Computed values

[DFT-PBEsol] InMo (No. 11): mean density of states in a window of roughly ±0.2 eV centred on EF = 0.644 states/eV per atom, Fermi-surface average of vF = 4.601 10⁵ m/s, isotropically averaged Drude plasma energy = 4.859 eV, bulk resistivity × MFP, directional mean = 11.01 10⁻¹⁶ Ω m²
[PBEsol+U] SrZnO2 (R-3m): static dielectric constant ε0 = 7.0